Within r²SCAN-D4//ωB97X-D3(BJ), CHF2CN → CHF2 + CN (gas phase) (parent molecule: difluoroacetonitrile) (remark: not checked against measurements) is found to have a BDE(0 K) of 4.60 eV.

Within B2GP-PLYP-D3(BJ)//ωB97X-D3(BJ), RuCl2(CO)2 → RuCl2(CO) + CO (gas phase) (remark: not checked against measurements) is found to have a BDE(0 K) of 1.84 eV.

Within PBE0-D3(BJ)//ωB97X-D3(BJ), the gas-phase dissociation CrO2Me2 → Cr(O)Me2 + O (remark: not checked against measurements; the double hybrid and the other functionals disagree) is found to have a BDE(0 K) of 4.67 eV.

Within B2GP-PLYP-D3(BJ)//ωB97X-D3(BJ), InCl(OH)2 → InCl(OH) + OH (gas phase) (remark: not checked against measurements) is found to have a BDE(0 K) of 3.47 eV.

the gas-phase dissociation AlMe(NCO) → Al(NCO) + CH3 was studied in PBE0-D3(BJ)//ωB97X-D3(BJ) (remark: not checked against measurements), where its BDE(0 K) equals 1.63 eV.

the gas-phase dissociation AlCl3(PH3) → AlCl3 + PH3 was studied in CCSD(T)//ωB97X-D3(BJ) (remark: not checked against measurements), where its BDE(0 K) equals 0.76 eV.

Within B2GP-PLYP-D3(BJ)//ωB97X-D3(BJ), the gas-phase dissociation TiCp2Me2 → TiCpMe2 + Cp (remark: not checked against measurements) is found to have a BDE(0 K) of 3.61 eV.

Within r²SCAN-D4//ωB97X-D3(BJ), Cl atom loss from gaseous ZrCl4(CO) to form ZrCl3(CO) (remark: not checked against measurements) is found to have a BDE(0 K) of 4.34 eV.